First-principles data

## Ru$_2$Al$_3$ (I4/mmm, No. 139), Mg impurity, chemical potentials bounded by the elemental phases or spontaneous vacancy formation, competing compounds not considered
DFT-r2SCAN results
remark: this method missed its lab check; this route is in doubt
equilibrium activation energy for diffusion by the Ru vacancy mechanism, relative to its most stable site (Ru-rich limit): 7.37 eV
activation energy for Al-vacancy-mediated diffusion at equilibrium under Ru-rich conditions, referenced to the most stable site: 3.00 eV
activation energy for Ru-vacancy-mediated diffusion at equilibrium under Al-rich conditions, referenced to the most stable site: 3.56 eV
equilibrium activation energy for diffusion by the Al vacancy mechanism, relative to its most stable site (Al-rich limit): 5.58 eV